Calculated properties

ordered GaP0.6Sb0.4 (space group No. 160) by optB86b-vdW (remark: doubtful: it includes the strain energy of another functional's geometry) → heat of formation -0.2 eV atom⁻¹